InGaZnO₄ (P2/m, #10), F interstitial next to substitutional Si on the Ga site, Ga and Zn ordered in rows, charge +1, spin 1/2, about C1 symmetry, nucleus: F with 1 Ga at 1.84 Å and 1 Zn at 1.95 Å, part of the defect, 2.29 Å from the atom with the most spin; DFT-HSE06 (remark: a lower, rearranged state exists); N↑ − N↓ in the atom's Voronoi cell 0.032 electrons; integrated s spin density inside the atomic PAW sphere 0.001 electrons; local p-channel spin population (PAW-sphere projection) 0.031 electrons
gas-phase dissociative ionization e⁻ + InMe(NCO) → In(NCO)⁺ + CH3 + 2 e⁻; B2GP-PLYP-D3(BJ)//ωB97X-D3(BJ) (remark: not checked against measurements); thermodynamic threshold (T = 0 K) 9.96 eV
(0001)-oriented wurtzite-phase ZnO, surface-hydroxylated to 5.6 bridging OH groups/nm², surface Zn atom (bonded to 3 O, and to S of the adsorbate; 1.3 Å below the adsorbate-free surface's top heavy atom; one of 2 alike) beside the adsorbed product of the step OH* + EtSH → SEt* + H2O, coverage 0.92 per nm²; r²SCAN ΔSCF on r²SCAN+rVV10 geometries (remark: its lab check passed, but had no case like this; the slab has an unscreened polarization field; the slab's own field lowers the top's lines by roughly 0.2 eV against the substrate's; the product may have lower forms); zinc 2p3/2 core-electron binding energy shift (ΔCEBE) from the same level in the substrate 0.35 eV; initial-state component of the Zn 2p3/2 binding energy shift with respect to the substrate line 0.50 eV
monoclinic HfO₂, substitutional C on the O site next to substitutional C on the O site, charge 0, on the O site with 4 Hf at 2.14 to 2.25 Å and the O site with 3 Hf at 2.04 to 2.14 Å, atom: C with 1 C at 1.39 Å and 3 Hf at 2.16 to 2.39 Å, part of the defect; r²SCAN ΔSCF (remark: such values missed their lab check); C 1s core-level binding energy shift relative to interstitial C in charge state +4 -9.08 eV; initial-state term of ΔEB(C 1s) (reference: interstitial C, defect charge +4) -7.77 eV; final-state relaxation contribution to the C 1s BE shift (reference: C interstitial at charge +4) -1.31 eV
non-crystalline SiO₂ with 4.1 surface OH groups per square nanometer, inhibitor layer of HCOOH (bound by HCOOH + OH* → CHO2* + H2O), 1.45 nm² cell; rev-vdW-DF2//r²SCAN+rVV10 (remark: r2SCAN+rVV10 missed its lab check on layers' densities and losses; one patch of a glass that a learned potential made; the slab has a lower form); differential reaction energy per molecule between coverages of 0 and 0.7 nm⁻² -0.04 eV; differential reaction energy per molecule between coverages of 0.7 and 1.4 nm⁻² 0.24 eV; differential reaction energy per molecule between coverages of 1.4 and 2.1 nm⁻² 0.29 eV; differential reaction energy per molecule between coverages of 2.1 and 2.8 nm⁻² 0.34 eV; differential reaction energy per molecule between coverages of 2.8 and 3.4 nm⁻² 0.38 eV
zinc blende Si₀.₅Ge₀.₅ (F4̄3m, #216), migration of the Cr interstitial, an ordered alloy, path: the lowest for long-range travel, charge +1; DFT-HSE06 (remark: a rival form or path lies close; not checked against measurements); migration volume ΔVm = ∂Em/∂P 5.0 Å^3; rate of change of the diffusion barrier with equibiaxial tensile strain in the (001) plane -35 meV/%; lowest (signed) strain coefficient of the migration energy among orientations, under uniaxial tension along [110] -32 meV/%; largest (most positive) strain coefficient of the migration energy among orientations, under uniaxial tension along [110] -2 meV/%
single titanium solute atom on a substitutional site 4.6 Å below the (111) surface of platinum; BEEF-vdW on rescaled rev-vdW-DF2 geometries (remark: the same calculation in rev-vdW-DF2 missed its lab check on pure metals); E_sub (Ti replacing Pt, solid Ti and Pt as references) -3.82 eV
gas-phase dissociative ionization e⁻ + GeMe3(NHtBu) → GeMe3⁺ + NHtBu + 2 e⁻; ωB97M-V//ωB97X-D3(BJ) (remark: not checked against measurements); thermodynamic threshold (T = 0 K) 9.77 eV
a-Si₃N₄ with 4.3 NH₂/nm² and 4.3 NH/nm², Hf atom (bonded to 4 O, and to 2 N of the surface) of intact adsorbed Hf(OMe)4, coverage 0.86 per nm²; HSE06 ΔSCF on r²SCAN+rVV10 geometries (remark: its lab check passed, but had no case like this; one small patch, and a learned potential made the glass; the surface is metastable, as it has a lower form; its calibration, in a metal, may not carry over; less sure for a transition metal in a compound); binding energy Eb of the hafnium 4f7/2 level with respect to the vacuum level of the surface without adsorbates (calibrated to one measured line) 20.40 eV
Cl_O defect in a-In-Ga-O (In/Ga = 1/2), at an O site originally bonded to Ga at 1.87 Å, Ga at 1.88 Å, Ga at 2.04 Å; HISS (remark: a learned potential made the glass; not checked against measurements; one site in one model); reaction energy for filling the oxygen vacancy with ½Cl₂ (charge state 0 → +1, Fermi level at the CBM, negative if favorable) -1.77 eV; reaction energy for filling the oxygen vacancy with ½Cl₂ (charge state +2 → +1, Fermi level at the CBM, negative if favorable) -2.09 eV
amorphous In-Ga-Zn oxide (In:Ga:Zn = 2:1:1), O atom (bonded to 1 In and 2 Ga; 3.08 Å from the defect) at an O vacancy (charge 0; the missing O was bonded to 2 In and 2 Zn; nearest metals In at 1.3 Å, In at 1.8 Å, Zn at 2.3 Å, Zn at 2.7 Å and Ga at 3.5 Å); LAK on r²SCAN geometries (remark: such values missed their lab check; a learned potential made the glass; includes a lasting rearrangement of the glass); ¹⁷O C_Q 4.27 MHz
gaseous AlH(OSiH3)⁻, anion of: hydrido(siloxo)aluminium; ωB97M-V//ωB97X-D3(BJ); ground-state spin multiplicity (2S + 1) 1